DFT results

Task: estimate the PBEsol result for YRh3C (space group Pm-3m) (-1.5% uniaxial strain along [111]).
Answer: computed band gap 0.00 eV